First-principles data

Rb3Y2ScTe6 in C2/m was studied in r2SCAN+rVV10, where its effective mass of electrons equals 0.61 m_0. Within r2SCAN, LaScPt2Si2 in P-3m1 is found to have a mean Bader effective charge QB of La of 1.66 e, a mean Bader effective charge QB of Sc of 1.64 e, a mean Bader effective charge QB of Pt of -1.71 e and a mean Bader effective charge QB of Si of 0.06 e. Within r2SCAN, TaCoIr in P63/mmc is found to have an elastic modulus c11 of 485 GPa, an elastic modulus c12 of 231 GPa, an elastic modulus c13 of 123 GPa, an elastic modulus c33 of 555 GPa and an elastic modulus c44 of 98.6 GPa. Within r2SCAN+rVV10, Rb3HClF in P21/m is found to have an EFG Vzz (H) of 0.016 ×10²¹ V/m², an asymmetry parameter of the electric field gradient at H of 0.60, a H NQCC (absolute value) of 0.0011 MHz, a highest ν_NQR(H) of 0.001 MHz, an EFG Vzz (Cl) of -0.28 ×10²¹ V/m² and an asymmetry parameter of the electric field gradient at Cl of 0.14. Within r2SCAN, Ag2ScF6 in Pnnm is found to have a formation energy of -2.5 eV atom⁻¹. Within r2SCAN, Ag2Zn3F8 in C2/m is found to have an elastic modulus c46 of -4.2 GPa. Within r2SCAN+U, FeAlO3 in Pna21 is found to have a Nv at 300 K of 7.3e+19 cm^-3, an energy separation to the next valence band of the same spin of 0.08 eV and a ΔE to VB top of opposite spin of 0.29 eV. Within r2SCAN+rVV10, Na2Pb3USe6 in C2/m is found to have a max. atomic-sphere spin moment ms of 2.02 Bohr magnetons.